Benchmark for YCu4Al8 (I4/mmm)

Lattice constant a: calculated: PBEsol 8.731 Å; PBE 8.806 Å; r2SCAN 8.741 Å | expt.: 8.748 Å (Mn12Th type); 8.72 Å (CeMn4Al8 type)
Lattice constant c: calculated: PBE 5.139 Å; r2SCAN 5.09 Å; PBEsol 5.09 Å | expt.: 5.146 Å (Mn12Th type); 5.16 Å (CeMn4Al8 type)